At the rev-vdW-DF2 level, GeSb2Se4 (R3m) shows a lattice constant a of 4.023 Å, a lattice constant c of 39.03 Å, a density of 5.754 g/cm³, a mean distance to the nearest neighbour of 2.792 Å and a mean spacing of the layers of 13.01 Å.

According to MACE-MPA-0 (machine-learned potential), Ti2N2O (Cmc2_1) has a lowest optical phonon at the zone centre (negative if imaginary) of 79.82 cm⁻¹.

According to RPBE, CoAg(11-20) surface (P-6m2) (film thickness 4.1 Å) has a net magnetic moment of 0.90 μB per atom.

At the PBE level, a Sn-for-Al substitution (site 2 of 2) in InGa2Al5N8 (P-42m) (1/10 substitution) shows a lattice constant a of 4.574 Å, a lattice constant c of 9.118 Å, a mean distance from the doped site to its 4 nearest neighbours of 2.092 Å and a change in volume per atom of 3.594 %.

At the PET-OMat-S (machine-learned potential) level, an Au-for-Pt substitution in PtNiCu6 (P4/mmm) (1/4 substitution) shows a substitution energy of 0.31 eV.

At the PBEsol level, In3GaAsP3 (Pm) shows a transverse speed of sound in a polycrystal of 2.631 km/s and an elastic Debye temperature of 299.9 K.

At the PBEsol level, NiZnAs2Te2(100) surface (Pmn2_1) (film thickness 8.7 Å) shows a work function of 4.53 eV.

At the r2SCAN level, Ni2Pt2GeSi3 (Pm) shows a calculated band gap of 0.00 eV.

According to AM05, a neutral Co self-interstitial in tau-boride Ti3Co20B6 (29-atom supercell) has a density of states within about 0.4 eV of the Fermi level of 1.111 states/eV per atom, a spin polarisation near the Fermi level of -46.96 %, a net spin moment of the cell of 16.36 μB and a largest spin moment on one atom of 1.460 μB.

According to PET-MAD-S 1.6 (machine-learned potential), a Cl-for-N substitution (next to 6 Ti) in HfTi2N3 (P-3m1) (1/12 substitution) has a substitution energy of 3.60 eV.

According to PBE+D3(BJ), ordered W0.5Mo0.5Te2 (Cm) (remark: doubtful) has a mean electron effective mass of 0.46 electron masses.

According to PBE0+D3(BJ), wurtzite AgBr(11-20) surface (P6_3mc) (film thickness 17.4 Å) has a calculated smallest direct gap of 3.344 eV. Experimentally, bulk AgBr (phase not stated) has a smallest direct gap of 4.44 eV (4.2 K, exciton peak plus binding energy, optical absorption).

At the PBEsol level, Ga substituting for Al (site 4 of 5) in In3Al5P8 (Cm) (1 in 10) shows a lattice constant a of 26.01 Å, a lattice constant b of 3.971 Å, a lattice constant c of 6.882 Å, a mean distance from the doped site to its 4 nearest neighbours of 2.375 Å and a change in volume per atom of -0.072 %.

According to PET-MAD-S 1.6 (machine-learned potential), W2MoSi5Ge (C2) has a volume of 13.5 Å³ per atom.

According to PBE, CsCl-type CoFe(110) surface (film thickness 8.0 Å) has a work function of 4.87 eV.

At the RPBE level, Rb2Mg8YLuSb8 (C2/m) shows a calculated band gap of 0.35 eV.